First-principles data

We ran the study of doping limits (r²SCAN+rVV10, against HSE06's band edges) on FeSbSe [P21/c] and found that its n-type Fermi-level limit below E_C is -0.168 eV and its p-type dopability limit above the valence band edge is 0.06 eV.
We ran r²SCAN+rVV10 on BaTe₂ [I4/mcm] and found that its conduction-band density of states effective mass is 1.68 m₀, its valence-band DOS effective mass is 0.54 m₀, its smallest splitting between the lowest and next conduction bands near the conduction band minimum is 0.60 eV, its electron effective mass in the lightest direction is 0.34 m₀, its heaviest principal electron mass is 1.65 m₀ and its energy of the lowest opposite-spin conduction state above the conduction band minimum is 0.00 eV.
When Cd₃Mg₂TeS₄ [I4̄m2] is calculated with QSGW with the vertex, the QP energy gap at the vertex-corrected QSGW level is 2.40 eV and the E_g^dir (QSGW + vertex) is 2.54 eV.
When zircon-type ThGeO₄ is calculated with derived from HSE06, and from the study of self-trapping (r²SCAN, with the carrier's self-interaction removed), with any spin-orbit correction, the calculated band gap (including any spin-orbit correction) minus the self-trapped electron level depth is 3.40 eV.
When Au₄Mg₄Ba₅ [C2/m] is calculated with r2SCAN, the ΔE_f is -0.53 eV atom⁻¹.
We ran r²SCAN, against HSE06's band edges on Ni on Si's site in Cu2ZnSiTe3S [Cm] and found that its E_C − E_D is 1.05 eV, its acceptor level position above E_v is 0.46 eV, its ionization energy of the deepest defect level, measured from the nearer band edge is 0.46 eV, its defect-related photoluminescence (PL) peak energy is 0.59 eV and its defect capture barrier E_b (classical) is 1.70 eV.
We ran r2SCAN on NiNb₂Ge₂ [C2/m] and found that its calculated band-gap energy is 0.00 eV.
When the BiTi₃(001) surface [Cmcm] (slab: large) is calculated with r2SCAN, the E_ads(N) from r2SCAN is -2.65 eV.